First-principles data

compound	case	functional	remark	d_min(N–Ir), adsorbate N to surface Ir [Å]	r(C–N) within the adsorbate [Å]	internal N-N bond length of the adsorbate [Å]
(CH3)2NNH2 on Cp-precovered Ir(111) (1.9 Cp/nm²)	surface cell area 1.61 nm²	rev-vdW-DF2	the layer has a lower arrangement that the search missed	2.27	1.48	1.46